Formula; Space group; Method; Remark; Debye temperature from elastic constants [K]
MgAg2SiS4; I-42m; r2SCAN meta-GGA; -; 262.6
La2AsSe; P4/mmm; N12; -; 268.4
ordered CuSnAs1.5Sb0.5; C2, No. 5; r2SCAN meta-GGA; -; 185.8
InBr2I; C2/m, No. 12; rVV10; -; 108.0
Au3Zn; P-6m2, No. 187; optB88-vdW; -; 191.4
In2C3N6; R32, No. 155; DFT (PBEsol); -; 378.8
AgAl2O3Br; Cm, No. 8; DFT (PBEsol); -; 304.6
Mg2Cd4SeTe5; P3m1; DFT (PBEsol); -; 169.1
Fr2S3; Cmc2_1, No. 36; PET-MAD-S 1.6+D3(BJ) (machine-learned potential); -; 118.4
YNiP2; I-4m2, No. 119; HSE06 hybrid DFT; -; 529.7
ScCuTe2; P-421m; GAM; -; 149.9
ordered Na0.5K0.5In0.5Ga0.5F3; F-43m, No. 216; DFT-LDA; -; 322.6
ordered TiPtGe0.5Si0.5; P-4m2, No. 115; DFT (PBEsol); -; 349.2
CsNa2Sb; R-3m; DFT (PBEsol); -; 161.7
ordered RbLi2P0.5Sb0.5; Pmm2, No. 25; DFT (PBEsol); -; 229.8
LaCuAuAg; R3m, No. 160; DFT (PBEsol); -; 187.7
ordered In0.5Ga0.5P0.75Sb0.25; Cmm2, No. 35; PET-OMAD-S (machine-learned potential); -; 283.9
ordered BaZn2Al0.5Ga0.5In; Amm2, No. 38; DFT (PBEsol); -; 236.1
MgSc2SnN4; I-42m, No. 121; HSE12s; -; 500.3
Mn2OsSn; F-43m, No. 216; DFT (PBEsol); doubtful; 376.7
Ag2Al2Se3S; C2; DFT (PBEsol); -; 227.3
Cs3Au2I; P4/mmm, No. 123; DFT (PBEsol); -; 109.8
Sc2PdAu; P4/mmm, No. 123; HSE06 hybrid DFT; -; 278.3
Ag2CuGaF6; C2/m, No. 12; DFT (PBEsol); -; 248.5